Calculated properties

r2SCAN + T-matrix and Boltzmann transport predicts that interstitial Fe in 3C-SiC (F-43m) (charge +2, no free-carrier scattering, 1e20 defects/cm³, 300 K, relaxation-time approximation) (remark: this method missed its lab check on dopants that give free carriers; the defect's scattering is probably a little low; may not be converged in the phonon mesh) has a frequency at which the cumulative κL reaches 50% of its total of 2.9 THz and a phonon mean free path (MFP) at which cumulative κ reaches 50% of the total of 930 nm.